DFT results

Compound & Symmetry & Method & Remark & E_form [eV per atom] & observed \\
\hline
WPt4 & I4/m, No. 87 & DFT-HSE06 & doubtful: it includes the strain energy of another functional's geometry & -0.33 & - \\
cadmium metastannate (CdSnO3) & R3c, No. 161 & SevenNet-0 (machine-learned potential) & - & -1.45 & - \\
HgZn3S3Se & R3m, No. 160 & PET-MAD-S 1.6+D3(BJ) (machine-learned potential) & - & -0.80 & - \\
CdHg4Te5 & I-4m2, No. 119 & DFT (LDA) & doubtful: it includes the strain energy of another functional's geometry & -0.18 & - \\
Mg2NH & Fd-3m, No. 227 & DFT-PBEsol & - & -0.56 & - \\
InAl5P2Bi3As & P1, No. 1 & DFT-PBEsol & - & -0.10 & - \\
NbCr2 & P63/mmc & SevenNet-0 (machine-learned potential) & - & -0.13 & NbCr2 (Fd-3m): formation enthalpy = -5 kcal/mol (298 K) \\
Ag2AlGaTe4 & P21 & r2SCAN-L & doubtful: it includes the strain energy of another functional's geometry & -0.32 & - \\
Mg3Ag2Ga9 & Immm & DFT-HSE06 & - & -0.08 & - \\
MgPbS2 & R-3m, No. 166 & r2SCAN+rVV10 & - & -1.18 & - \\
Co2Pt3Cu & P4/mmm, No. 123 & SevenNet-l3i5 (machine-learned potential) & - & -0.12 & - \\
Si5GeC2Sn2 & Cm & DFT-PBEsol & - & 0.25 & - \\
Cu6Ru6NbIr3 & P3m1, No. 156 & PET-OMat-S (machine-learned potential) & - & 0.09 & - \\
alpha-iron disilicide & - & OFR2 & doubtful: it includes the strain energy of another functional's geometry & -0.35 & formation enthalpy = -77.8 kJ/mol (tetragonal) \\
RbK3Ga4H4 & Pm, No. 6 & SOGGA & - & -0.16 & - \\
Mn2AgAl3 & P4/mmm & PET-OMat-S (machine-learned potential) & - & -0.23 & - \\
InSb5Te9 & P3m1, No. 156 & DFT-r2SCAN & doubtful: it includes the strain energy of another functional's geometry & -0.17 & - \\
Fe2PtPdNi2 & P4/mmm, No. 123 & DFT-HSE06 & doubtful: it includes the strain energy of another functional's geometry & -0.23 & - \\
Sn2SiGe3 & I-4m2, No. 119 & PET-OMat-S (machine-learned potential) & - & 0.07 & - \\
AgCu4 & P4/mmm, No. 123 & BEEF-vdW & doubtful: it includes the strain energy of another functional's geometry & 0.08 & - \\
Ga6AlBP4Sb4 & Cm, No. 8 & DFT-r2SCAN & - & -0.22 & - \\
TaNbMo2 & Cmm2, No. 35 & OFR2 & doubtful: it includes the strain energy of another functional's geometry & -0.06 & - \\
RhCuAg7 & Imm2, No. 44 & DFT-HSE06 & - & 0.10 & - \\
TaPt3Ni & C2/c, No. 15 & r2SCAN+rVV10 & - & -0.55 & - \\
ZrNbFe2Co2 & Imm2 & mBEEF & doubtful: it includes the strain energy of another functional's geometry & -0.17 & - \\
Ba3As2O2Se6 & P-3m1 & DFT-PBEsol & - & -1.28 & - \\
Ni4InSb & Cmcm & DFT-r2SCAN & - & -0.15 & - \\
Hf6PtTe2 & P-62m, No. 189 & rMS-RPBEl & doubtful: it includes the strain energy of another functional's geometry & -0.63 & - \\
Hf3Zr3CoSb2 & P-62m & MACE-MPA-0 (machine-learned potential) & - & -0.57 & - \\
TiPdZnAl & F-43m, No. 216 & r2SCAN+SOC & - & -0.53 & - \\
CaLa3Pt2 & Pmc21, No. 26 & DFT-PBEsol & - & -0.75 & - \\
Ge3N4 & P31c & r2SCAN+rVV10 & doubtful: it includes the strain energy of another functional's geometry & -0.23 & Ge3N4 (phase not stated): formation enthalpy = -65.3 kJ/mol (298 K) \\